First-principles data

hydroxylated α-cristobalite SiO2(101) (single silanols, 4.9 OH/nm²), C atom (in C7H12HfNO2; bonded to H, 2 C and Hf; one of 5 alike) of the adsorbed product of the step O-Hf(C5H5)(NMe2)2* + H2O2 → O-Hf(C5H5)(NMe2)(OOH)* + HNMe2 (earlier: HfCp(NMe2)3 binds at O-H and loses NMe2 as HNMe2), coverage 0.61 per nm² | PBEsol ΔSCF on r2SCAN+rVV10 geometries (remark: not checked against measurements; the product may have lower forms) | C 1s binding energy shift relative to C bonded to H, 2 C and Hf in gas-phase HfCp(NMe2)3: 0.06 eV
adsorbate-free Ge(100) with buckled Ge-Ge dimers in a p(2×2) arrangement, C atom (bonded to H and 2 C; one of 5 alike) of intact adsorbed aniline, coverage 0.78 per nm² | PBEsol ΔSCF on r2SCAN+rVV10 geometries (remark: not checked against measurements; less sure, as electrons probably drifted into a level that the hole pulls down) | core-level C 1s binding-energy shift (relative to C bonded to H and 2 C in gaseous aniline, 1.39 and 1.39 Å from its heavy neighbours): -0.23 eV
C in Fd-3m, Al on C's site next to interstitial H, charge 0, atom: C with 3 C at 1.49 to 1.52 Å and 1 Al at 1.72 Å, 1.7 Å from the defect | r2SCAN ΔSCF (remark: such values missed their lab check) | C 1s core-level shift relative to the perfect crystal: -2.03 eV | initial-state C 1s binding-energy shift with respect to the pristine crystal: -2.13 eV | core-hole screening component of the carbon 1s XPS chemical shift vs. the defect-free crystal: 0.10 eV
4H-CSi, carbon divacancy, 4H polytype, charge 0, on the C site with 4 Si at 1.89 Å, atom: C with 4 Si at 1.87 to 1.93 Å, 3.0 Å from the defect | r2SCAN ΔSCF (remark: such values missed their lab check) | C 1s binding energy shift with respect to the corresponding site in the pristine bulk: 0.21 eV | ΔEB(C 1s) relative to the perfect-crystal C site average: 0.24 eV | initial-state component of the carbon 1s XPS chemical shift, referenced to the same crystallographic site in the defect-free host: 0.34 eV | final-state contribution to the C 1s core-level shift relative to the same site in the perfect crystal: -0.13 eV